Formula & Symmetry & Case & Method & Remark & Result \\
\hline
the gas-phase reaction Ru(C2H5)Cp(CO)2 + Si(NH2)(OSiH3)3 → Ru(NHSi(OSiH3)3)Cp(CO)2 + C2H6 & - & second reactant: a molecular model of an amino group on oxide; surface modeled: silicon oxynitride & PBE0-D3(BJ)//ωB97X-D3(BJ) & not checked against measurements & transition-state enthalpy at 298 K (relative to the separated reactants, singlet path, step 1 of 3) 195.2 kJ/mol \\
Co(CH2CHCH2)(CO)3* dissociation to Co(CO)3* + CH2CHCH2* on Si-precovered CoSi(100) (Co/Si termination, 14.1 Si adatoms nm⁻²) & - & 1.56 nm² surface supercell & harmonic transition-state theory on rev-vdW-DF2 & this method missed its lab check on clean surfaces' barriers; the surface itself rearranges; the barrier may be far too high, as the path may not begin at the reactant's lowest pose; DFT didn't follow the whole path; may be too fast, as any rise to the separated fragments isn't counted & log10 of the forward rate constant in s⁻¹ (200 °C) 1.7; log10 of the forward rate constant in s⁻¹ (300 °C) 4.0; log10 of the forward rate constant in s⁻¹ (400 °C) 5.5 \\
amorphous indium-zinc oxide (1:3 In:Zn) & - & O atom (bonded to 4 Zn; 3.40 Å from the defect) at interstitial H (charge -1; as a hydroxyl; nearest metals In at 2.5 Å, Zn at 2.5 Å, Zn at 2.6 Å, Zn at 2.6 Å and Zn at 2.7 Å) & DFT (r2SCAN) & such values missed their lab check; a learned potential made the glass; it may ionize in a larger cell; metals trap two of the electrons, and in HSE06 such forms are almost never as stable as charge +1; includes a lasting rearrangement of the glass & quadrupole coupling C_Q of ¹⁷O 1.56 MHz; field-gradient asymmetry η 0.11 \\
otherwise clean Si(001) 2×1 & - & reaction I* + H* → HI(g) (recombinative desorption) at neighbouring atoms of two dimers in one row (Si-I and Ge-H), 2.36 nm² surface cell & r²SCAN+rVV10 & a state with two lone dangling bonds may have a lower, spin-polarized form & zero-point correction to the reaction energy (to the separated products) -0.10 eV \\
O interstitial near where Al2O3 meets the (0001) face of GaN & - & 0.1 Å into the amorphous Al2O3 from interface 2, the N face, (000-1), of GaN against Al2O3, bonded to 3 Al at charge 0, bonded to 3 Al at charge -2, Fermi level at the VBM of GaN, against O2 molecules & hybrid DFT (HSE06) & one site in one model; the defect moves or rebonds away from this site; not checked against measurements & formation energy (charge 0) 0.56 eV \\
hexagonal carbon & #194 & graphite-type structure, uniaxial tension along [0001], all other stress components relaxed & r²SCAN+rVV10 & - & gap between the layers (at 0% tensile strain) 3.333 Å; gap between the layers (at 1% tensile strain) 3.367 Å; gap between the layers (at 2.5% tensile strain) 3.417 Å; gap between the layers (at 5% tensile strain) 3.500 Å; gap between the layers (at 7.5% tensile strain) 3.583 Å; gap between the layers (at 10% tensile strain) 3.667 Å \\
rock-salt magnesia & - & substitutional Sc impurity at the Mg site next to a vacant O site (Sc_Mg–Va_O), charge 0, spin 1/2, about C2v symmetry, nucleus: O with 5 Mg at 2.07 to 2.11 Å and 1 Sc at 2.25 Å, 2.25 Å from the atom with the most spin & r²SCAN on HSE06 geometries & - & quadrupole coupling eQVzz/h of ¹⁷O -0.33 MHz; net spin on the atom (in its Voronoi cell) 0.018 electrons \\
water-induced Si–Cl bond scission in the Si(SiH3)3–Cl cluster model of post-halogen-etch Si in aqueous media & - & direct path (no adduct), 1 extra explicit water, pure water & DLPNO-CCSD(T)/CBS//B3LYP-D4 plus ωB97M-V/SMD solvation & this method missed its lab check; no saddle was found, so a constrained structure stands in for it & Gibbs energy of the transition state relative to the separated reactants (Si-O forms, Si-Cl breaks and H transfer, 25 °C) 98.6 kJ/mol \\
reaction SiClN(C(CH3)(NCH(CH3)2))(CH(CH3)2)* → SiN(C(CH3)(NCH(CH3)2))(CH(CH3)2)* + Cl* on Ni/Si-terminated NiSi(010) (axes b < a < c) & - & - & RPBE//rev-vdW-DF2 & may include a sideways shift of the top layer, which this method favours & activation barrier from the adsorbed reactant 0.68 eV \\
diamond-cubic Ge & Fd-3m & interstitial Mn, at the measured lattice, charge +2, spin 5/2, about Td symmetry, nucleus: Ge with 4 Ge at 2.44 to 2.45 Å, 4.71 Å from the atom with the most spin, mean of 12 alike & DD-PBE0 on HSE06 geometries & the isotropic part lacks core polarization & isotropic ⁷³Ge hyperfine coupling a -0.78 MHz; axial ⁷³Ge hyperfine coupling b (A∥ = a + 2b) -0.08 MHz \\
the reaction Al(CH3CH(CH2)CH3)3(g) + 3 Cu(P(CH3)3)Cp(g) → Cu3Al(s) + 3 CpH(g) + 3 CH3C(CH2)CH3(g) + 3 P(CH3)3(g) & - & - & RPBE//rev-vdW-DF2 & this method missed its lab check, putting depositions too far uphill & electronic reaction energy -0.48 eV; reaction free energy with each gas at 1 bar (200 °C) -4.26 eV; reaction free energy with each gas at 1 bar (300 °C) -4.97 eV; reaction free energy with each gas at 1 bar (400 °C) -5.66 eV \\
amorphous indium-gallium oxide (3:1 In:Ga) & - & O atom (bonded to 3 In and 1 Ga; 3.46 Å from the defect) at interstitial H (charge -1; as H on metal; nearest metals In at 1.9 Å, In at 1.9 Å, In at 2.4 Å, In at 3.1 Å and In at 3.2 Å) & HSE06 on r²SCAN geometries & such values missed their lab check; a learned potential made the glass; usually not the lowest form at this charge; the sign means little, as η is near 1 & quadrupole coupling C_Q of ¹⁷O -1.07 MHz \\
second transition state (TS2) of neutral aqueous hydrolysis of the Si–N bond in the Si3N4 cluster model SiF3–NHSiF3 & - & 3 further explicit waters, in pure water, associative path; at this point: H transfer & B3LYP-D4/C-PCM & - & Si-N distance (bond to the leaving group) 1.737 Å; magnitude of the imaginary frequency 478 cm-1 \\
3C-silicon carbide & - & substitutional N impurity at the C site next to a vacant Si site (N_C–Va_Si), 3C polytype, charge -1, spin 1, about C3v symmetry, nucleus: Si with 4 C at 1.82 to 1.91 Å, 1.82 Å from the atom with the most spin, mean of 3 alike & hybrid DFT (HSE06) & the isotropic part lacks core polarization & isotropic ²⁹Si hyperfine coupling a 13.0 MHz; axial ²⁹Si hyperfine coupling b (A∥ = a + 2b) 0.13 MHz \\
the aqueous cleavage of the Si-Sb bond of SiH2(OH)-SbH2 (a cluster model of antimony-doped silicon) by OH⁻ with N(CH3)4⁺ & - & 3 further explicit waters, etchant at 1 mol/L, its parts already together, direct path with no adduct & ωB97M-V/C-PCM//B3LYP-D4 & this method missed its lab check & Gibbs energy of the reactant complex relative to the separated reactants (25 °C) -25.7 kJ/mol; Gibbs energy of the first transition state relative to the separated reactants (Si-O forms, Si-Sb breaks and 2 H transfers, 25 °C) 20.2 kJ/mol; Gibbs energy of the intermediate relative to the separated reactants (with the bond broken and a new group on the center, 25 °C) -76.7 kJ/mol; Gibbs energy of the second transition state relative to the separated reactants (H transfer, 25 °C) -45.8 kJ/mol; Gibbs energy of the product complex relative to the separated reactants (25 °C) -84.0 kJ/mol \\
α-quartz silicon dioxide & - & substitutional S impurity at the O site next to an interstitial F atom (S_O–F_i), lowest formation energy configuration for each q & hybrid DFT (HSE06) & not checked against measurements & relaxation volume (charge 0) 40.3 Å³ \\
Mo(CO)6 adsorbed on GaN(0001), with OH on three in four of the top Ga atoms and H2O on the rest & - & coverage 0.95 per nm², intact & r²SCAN+rVV10 & the slab has an unscreened polarization field; the surface is metastable, as it has a lower form & shortest nonbonded distance from adsorbate O to surface H 2.46 Å \\
amorphous indium-gallium oxide (1:2 In:Ga) & - & Ga atom (bonded to 4 O; 2.37 Å from the defect) at interstitial H (charge -1; as a hydroxyl; nearest metals Ga at 2.4 Å, Ga at 2.5 Å, Ga at 2.5 Å, In at 2.9 Å and Ga at 3.2 Å) & HSE06 on r²SCAN geometries & such values missed their lab check; a learned potential made the glass; metals trap two of the electrons, and in HSE06 such forms are almost never as stable as charge +1 & quadrupole coupling C_Q of ⁷¹Ga 22.2 MHz \\
HfSiO4 & I41/amd & Mn on Hf's site, charge +1, spin 2, about Cs symmetry, nucleus: Si with 4 O at 1.59 to 1.64 Å, 2.64 Å from the atom with the most spin & DD-PBE0 on HSE06 geometries & the ground state is unsure & net spin on the atom (in its Voronoi cell) 0.004 electrons \\
bare α-Al2O3(1-102) slab & - & ordered monolayer of the thiol C12H26S (R-SH → RS* + H*, R = dodecyl, H* on a surface anion), grafting density 4.11 molecules/nm², 1 per simulation cell & rev-vdW-DF2 & not checked against measurements & reaction energy per molecule (from the uncoated surface and the gas, negative if favourable) -2.42 eV; reaction energy per area (from the uncoated surface and the gas, negative if favourable) -9.9 eV/nm² \\
β-phase ZrF4(100) with a single added ZrF4 unit & - & added Zr atom (originally bonded to 6 F) carrying 3 acnac (the surface has 3 F fewer; acnac = 4-iminopent-2-en-2-olate), surface unit cell of 1.54 nm² & r²SCAN+rVV10 & a state may be metastable & Bader charge of the Zr atom 2.70 e; total Bader charge of the ligands -1.66 e; outward displacement of the Zr atom 1.03 Å; length of the Zr atom's shortest bond to the surface 2.19 Å; number of the Zr atom's remaining bonds to the surface 2 \\
one In atom on free-standing monolayer 1H-MoS2 with one S vacancy in the top face, under 6% biaxial tensile strain & - & TS for passing through the sheet & r²SCAN+rVV10 & - & height above the sheet's mid-plane -1.91 Å; Bader charge of In 0.78 e; Hirshfeld moment of In 0.06 μB; net spin moment 1 μB; shortest In-S distance 2.42 Å; shortest In-Mo distance 2.78 Å \\
protonolysis reaction W(CH3O)Br4(g) + CH3OH(g) → W(CH3O)2Br3(g) + HBr(g) & - & - & ωB97M-V//ωB97X-D3(BJ) & this method missed its lab check on transition metals' reaction enthalpies; strong spin-orbit coupling is left out & reaction enthalpy at 298 K -32.9 kJ/mol; Gibbs energy of reaction at 100 °C and 1 bar -24.2 kJ/mol; Gibbs energy of reaction at 200 °C and 1 bar -21.9 kJ/mol; Gibbs energy of reaction at 300 °C and 1 bar -19.6 kJ/mol; Gibbs energy of reaction at 400 °C and 1 bar -17.5 kJ/mol \\
O vacancy near an interface of the Hf0.5Zr0.5O2/SiO2/Si(001) stack & - & 2.2 Å from the lower Si(001) interface (interface 4) into the amorphous SiO2, bonded to 2 Si atoms & hybrid DFT (HSE06) & one site in one model; one charge is only metastable; this method missed its lab check & transition level above valence band of Si (+1/0) -0.39 eV; transition level below conduction band of Si (+1/0) 1.52 eV; transition level above valence band of amorphous Hf0.5Zr0.5O2 (+1/0) 2.90 eV; transition level below conduction band of amorphous Hf0.5Zr0.5O2 (+1/0) 2.41 eV; transition level above valence band of amorphous SiO2 (+1/0) 3.41 eV; transition level below conduction band of amorphous SiO2 (+1/0) 4.06 eV \\
protonolysis reaction SiHF(CH3)2(g) + HF(g) → SiHF2CH3(g) + CH4(g) & - & - & PBE0-D3(BJ)//ωB97X-D3(BJ) & - & reaction enthalpy at 298 K -143.3 kJ/mol \\
baddeleyite (zirconium dioxide) & - & substitutional Ru impurity at the Zr site (Ru_Zr), charge 0, spin 1, about C1 symmetry, nucleus: Zr with 7 O at 2.05 to 2.26 Å, 3.17 Å from the atom with the most spin & DD-PBE0 on HSE06 geometries & not checked against measurements & quadrupole coupling eQVzz/h of ⁹¹Zr -22.4 MHz \\
hydroxylated monoclinic HfO2(-111), with 2.3 terminal OH and 2.3 bridging OH per nm² & - & reaction O-AlMe(OiPr)* + H2O → O-Al(OH)(OiPr)* + CH4 (co-reactant's ligand exchange; following O-H* + AlMe2(OiPr) → O-AlMe(OiPr)* + CH4; the grafted Al is bonded to one O and one OH of the surface), 1.31 nm² cell & r²SCAN+rVV10 & not checked against measurements & adsorption energy before reaction (negative if bound) -1.41 eV; reaction energy (from the separated reactants to the separated products) -1.45 eV; reaction energy (from the separated reactants to the adsorbed products, before desorption) -1.75 eV; desorption energy of the gaseous product 0.31 eV \\
ordered Hf0.5Zr0.5O2 & #7 & substitutional Mn impurity at the Hf site (Mn_Hf), polar orthorhombic phase, Hf and Zr in alternate (001) planes, charge 0, spin 3/2, about C1 symmetry, nucleus: Hf with 7 O at 2.02 to 2.37 Å, 3.43 Å from the atom with the most spin & r²SCAN on HSE06 geometries & hardly checked against measurements for such a metal; the isotropic part lacks core polarization & isotropic ¹⁷⁷Hf hyperfine coupling a 1.96 MHz; axial ¹⁷⁷Hf hyperfine coupling b (A∥ = a + 2b) 0.23 MHz \\
WSe2 (6 layers, AbA CaC AbA CaC AbA BcB) & - & stacking order: bottom → top, anions: uppercase & rev-vdW-DF2 with spin-orbit coupling & not checked against measurements & valence band maximum relative to the vacuum above (at K) -5.085 eV; share of the valence band maximum on layer 1 from the bottom 0.00 %; share of the valence band maximum on layer 2 from the bottom 0.00 %; share of the valence band maximum on layer 3 from the bottom 0.00 %; share of the valence band maximum on layer 4 from the bottom 0.00 %; share of the valence band maximum on layer 5 from the bottom 1 % \\
Sn-doped GaAs (F-43m, 6.25% of As sites substituted, 1.4×10²¹ cm⁻³) & - & periodic charge-neutral doping, pristine r2SCAN lattice constants, SOC not included & LAK on r²SCAN geometries & the same calculation in HSE06 missed its lab check; the mass is rough, as the band is strongly mixed & optical effective mass of the holes 0.442 m_e; unscreened plasma energy 2.07 eV \\
diffusion of the interstitial F along the coincidence interface of Si-terminated CoSi2(111) with β-Si3N4(0001) & - & surface cell ratio 4:1, misorientation 0°, ε1 = -1.2% and ε2 = -1.2% in Si3N4 & DFT (PBEsol) & the same calculation in r2SCAN missed its lab check; an idealized interface; depends on the coverage, as the cell is narrow & migration barrier (along [-101]) 1.28 eV; migration barrier (along [1-21]) 1.28 eV \\
clean hexagonal La2O3(0001) & - & ordered monolayer of the thiol C6H6S (R-SH → RS* + H*, R = phenyl, H* on a surface anion), grafting density 3.74 molecules/nm², 2 per simulation cell & rev-vdW-DF2 & this kind of calculation missed its lab check; such changes were mostly too negative; includes a rearrangement of the surface & change in work function on coating (the step in the vacuum level, with no band bending) 0.14 eV \\